DFT results

Within r2SCAN, a (102)-oriented surface of YAgBi₂ (space group P4/nmm) is found to have a surface energy of 0.61 J/m².
MgAl₆O₁₀ (space group Cm) was studied in HSE06, where its theoretical band gap equals 5.58 eV.
SrHgS₂ (space group C2/m) was studied in HSEsol, where its theoretical least direct gap equals 3.41 eV and its density equals 5.36 g/cm³.
SrBi2O6 (space group P-31m) was studied in G0W0 from r²SCAN, before the exciton, where its theoretical band gap by G0W0, before the exciton equals 3.31 eV.
Within r²SCAN+rVV10, Cd₄TeSe₂S (space group I4̄2m) is found to have a density of 5.51 g/cm³, an energy above competing phases of 11 meV/atom and a cohesive energy of 2.70 eV/atom.
Hf3OsCu2 (space group P-3m1) was studied in PBEsol, where its net moment equals 0.00 μB per atom.
Within r²SCAN+rVV10, the (120) surface of HgZn3Te4 (space group Pmn21) is found to have a surface energy of 0.33 J/m².
FeCr₄Sn₃(PO₄)₈ (space group Cm) was studied in r²SCAN+U (remark: the magnetic order is undecided), where its largest atomic moment equals 3.40 μB, its magnetisation equals 0.21 T, its size of the spin polarisation at Fermi level equals 100 % and its lead of parallel spins over the best other order equals -4 meV per magnetic atom.
A (312)-oriented surface of TaNb₆In (space group Pm3̄) was studied in r2SCAN, where its work function equals 3.86 eV.
BiScO₄ (space group I4₁md) was studied in HSE06, where its net moment equals 0.00 μB per atom.
Zr3SnO8 (space group P2) was studied in r2SCAN, where its density equals 5.85 g/cm³, its energy above competing phases equals 46 meV/atom and its cohesive energy equals 6.82 eV/atom.
TlO(OH) (space group Pnma) was studied in r2SCAN, where its density equals 8.36 g/cm³ and its energy above competing phases equals 7 meV/atom.
RbIrAs (space group P4/nmm) was studied in optB86b-vdW, where its volume equals 29.7 Å³ per atom.
Within r²SCAN+rVV10, cubic perovskite KBiO₃ is found to have a net moment of 0.00 μB per atom.
The neutral Pd vacancy (V(Pd)) in Pd₂Be (space group I4/mmm) was studied in r²SCAN with the RPA's correction, where its energy of a vacancy of Pd with the RPA's correction equals 2.03 eV.
Within r²SCAN0, Ba9Ca17MnO27 (space group P3m1) is found to have an energy of formation of -2.92 eV per atom.